Calculated properties

transition-state theory on ωB97M-V//r2SCAN+rVV10 with a CCSD(T) cluster correction gives the etch step (*O)2SiF(OH) + HCl(g) → (*O)2SiClF + H2O(g) (HCl replacing OH) on a-SiO$_{2}$ with 4.1 OH/nm² (Si site with initial d(Si–F) = 1.59 Å and d(Si–O) = 1.59, 1.61, 1.63 Å, 1.45 nm² supercell) (remark: r2SCAN+rVV10 missed its lab check on barriers; one patch of a glass that a learned potential made; one site of one small amorphous model; the reference surface relaxed to a lower form; the surface is metastable, as it has a lower form) a base-10 logarithm of the forward rate per unoccupied site in s⁻¹, from the gas at 1 Torr, 25 °C of -10.1, a base-10 logarithm of the forward rate per unoccupied site in s⁻¹, from the gas at 1 Torr, 250 °C of -4.9, a base-10 logarithm of the forward rate per unoccupied site in s⁻¹, from the gas at 1 Torr, 600 °C of -2.1, a log10 of the rate constant (s⁻¹) from the adsorbed state at 25 °C of -5.0, a log10 of the rate constant (s⁻¹) from the adsorbed state at 250 °C of 2.0 and a log10 of the rate constant (s⁻¹) from the adsorbed state at 600 °C of 5.7.